Task: estimate the r2SCAN meta-GGA result for TaNb₇N₄ [P3m1, No. 156].
Answer: average volume per atom 13.7 Å³ per atom

Task: estimate the PET-OMat-S+D3(BJ) (machine-learned potential) result for W₄Se₅Te₃ [Cm, No. 8] (+3.6% uniaxial strain along [010]).
Answer: average volume per atom 22.3 Å³ per atom

Task: estimate the GGA-PBEsol result for LaYCu₂Si₂ [P-3m1, No. 164].
Answer: average volume per atom 19.3 Å³ per atom